Calculated properties

Within r2SCAN+rVV10, EuNaFr2I6 (#225) is found to have a mean Bader charge (Fr) of 0.86 e, a mean Bader charge (Na) of 0.86 e, a mean Bader charge (Eu) of 1.70 e and a mean Bader charge (I) of -0.71 e. Pd2Si (#166) was studied in r²SCAN, where its absorption of a small sphere in water (400 to 700 nm) equals 23 μm²/μm³ and its absorption of a small sphere in water (700 to 1350 nm) equals 6.5 μm²/μm³. Within HSE, Sn3SeS3 (#63) is found to have a theoretical band gap with spin-orbit coupling of 0.00 eV. Within r²SCAN, WZr10Sb5 (#97) is found to have a states at Fermi level with spin-orbit coupling of 0.78 per eV per atom.